According to r2SCAN+D4, monoclinic AuOBr (P2₁/c) has a V/N of 20.6 Å³/atom.
According to r2SCAN+rVV10, orthorhombic CsBi₂CuS₄ (Cmc2₁) has a ΔEf of -0.67 eV atom⁻¹.
According to r2SCAN meta-GGA, tetragonal LuNiBC (P4/nmm) has a lowest Drude plasma frequency in any crystal direction of 3.26 eV, a highest Drude plasma frequency along any direction of 3.72 eV, a Fermi velocity (RMS average) of 5.42 10⁵ m/s, a bulk resistivity times mean free path, ρ0λ of 24.1 10⁻¹⁶ Ω m², a minimum ρλ over the transport axes of 20.1 10⁻¹⁶ Ω m² and a resistivity × electron MFP, worst axis of 26.8 10⁻¹⁶ Ω m².
According to r2SCAN+U, monoclinic CaCo₂O₄ (P2₁/m) has a ΔEf of -1.88 eV atom⁻¹.
At the r2SCAN+rVV10 level, Ta4VWRu2 (I4/mmm) shows a V/N of 15.8 Å³/atom.
According to r2SCAN+rVV10, tetragonal Y₂MgRuCl (P4/nmm) (spin-paired calculation) has a V/N of 22.8 Å³/atom.
At the r2SCAN meta-GGA level, NaHfRuH6 (I-4) shows a ΔEf of -0.29 eV atom⁻¹.
According to r2SCAN+rVV10, rhombohedral RbCl₃ (R3̄m) has a highest hole effective mass in any crystal direction of 6.65 m_0, an energy separation between the highest and second-highest valence bands at the VBM k-point of 0.31 eV, a smallest splitting between the lowest and next conduction bands near the conduction band minimum of 4.04 eV, a minimum splitting between the top two valence bands near the VBM of 0.00 eV, a splitting between the spin-up and spin-down conduction band minima of 0.00 eV and an energy separation between the VBM and the opposite-spin valence band edge of 0.00 eV.